Simulation summary

tetragonal YSc₂InN (P4/mmm), uniaxially strained by -0.75% along [110]; LDA; average DOS within approximately ±0.2 eV of the Fermi level: 0.433 states/eV per atom; E_strained − E_unstrained: 0.797 meV atom⁻¹; σ_uniaxial (tensile > 0): -1.782 GPa
WMo3S6Te2 (P3m1), +2.4% biaxial strain in the (0001) plane; r²SCAN+rVV10; E_strained − E_unstrained: 17.08 meV atom⁻¹; avg. in-plane stress (+ = tension): 5.535 GPa